formula  system  theory  remark  200 °C forward rate constant, log10(k/s⁻¹)  300 °C forward rate constant, log10(k/s⁻¹)  400 °C forward rate constant, log10(k/s⁻¹)
the reaction Ir(CH2CHCH2)(CO)3* → Ir(CH2CCH2)(CO)3* + H* on Ir(211) precovered with 7.7 CO per nm²  1.82 nm² cell  harmonic transition-state theory on RPBE//rev-vdW-DF2  an adsorbed state may be short-lived; it may split as it lands; may be too fast, as any rise to the separated fragments isn't counted; the reactant is unbound in this method, so this means little  13.0  13.1  13.1